DFT results

Q: What does transition-state theory on r2SCAN+rVV10 with PBEsol's prefactor give for a single Mo adatom on the Cu(111) surface whose outermost layer is one-quarter Cr (remark: not checked against measurements; functionals disagree on its spin; the added element's arrangement is assumed)?
A: The rate per path of hopping in the easiest direction (25 °C) is 6.9e+09 s⁻¹, the rate per path of hopping in the easiest direction (100 °C) is 2.2e+10 s⁻¹ and the rate per path of hopping in the easiest direction (250 °C) is 8.2e+10 s⁻¹.

Q: What does transition-state theory on PBEsol with r2SCAN+rVV10's prefactor give for a single W adatom on the Ru(0001) surface whose outermost layer is one-quarter Pt (remark: not checked against measurements; the added element's arrangement is assumed)?
A: The rate per path of hopping in the easiest direction (25 °C) is 4.2e-10 s⁻¹, the rate per path of hopping in the easiest direction (100 °C) is 9.6e-06 s⁻¹, the rate per path of hopping in the easiest direction (250 °C) is 0.89 s⁻¹ and the rate per path of hopping in the easiest direction (400 °C) is 500 s⁻¹.

Task: estimate the transition-state theory on RPBE with r2SCAN+rVV10's prefactor result for a single Sb adatom on Rh(100) (remark: the same calculation in r2SCAN+rVV10 missed its lab check on barriers).
Answer: rate per path of hopping in the easiest direction (25 °C) 0.00031 s⁻¹, rate per path of hopping in the easiest direction (100 °C) 0.50 s⁻¹, rate per path of hopping in the easiest direction (250 °C) 2200 s⁻¹ and rate per path of hopping in the easiest direction (400 °C) 230000 s⁻¹

Q: What does transition-state theory on r2SCAN+rVV10 give for a single Ni adatom on Au(111) under 1.5% of biaxial tension (remark: not checked against measurements; only a scale, as the barrier is under 3 kT)?
A: The rate per path of hopping in the easiest direction (250 °C) is 4.3e+11 s⁻¹ and the rate per path of hopping in the easiest direction (400 °C) is 6.9e+11 s⁻¹.

Q: What does transition-state theory on PBEsol with r2SCAN+rVV10's prefactor give for a single Al adatom on the Al_0.75Ga_0.25 surface alloy on Al(111) (alloyed in the top layer only) (remark: not checked against measurements; the added element's arrangement is assumed; only a scale, as the barrier is under 3 kT)?
A: The rate per path of hopping in the easiest direction (25 °C) is 3.5e+11 s⁻¹, the rate per path of hopping in the easiest direction (100 °C) is 5.4e+11 s⁻¹, the rate per path of hopping in the easiest direction (250 °C) is 8.8e+11 s⁻¹ and the rate per path of hopping in the easiest direction (400 °C) is 1.2e+12 s⁻¹.